Within r2SCAN on r2SCAN+rVV10 geometries, a surface W atom (bonded to H and 10 W; level with the adsorbate-free surface's top heavy atom) beside reacted B2H6 (split into BH3 (on W), BH2 (on W) and H (on W)) on bare W(110) (coverage 0.88 per nm²) (remark: other products may be lower) is found to have a Q_Bader of W (ground state) of 0.08 e and an atoms-in-molecules (AIM) charge on W with the core vacancy present and its charge counted of -0.50 e.